Computed values

- MgHgTe2 (P-4m2): r2SCAN+D3(BJ) (remark: doubtful: it includes the strain energy of another functional's geometry) mixing energy relative to MgTe and HgTe in the F-43m structure 13.69 meV/atom
- MgHg3Te4 (P-43m): RPBE mixing energy relative to MgTe and HgTe in the F-43m structure -0.061 meV/atom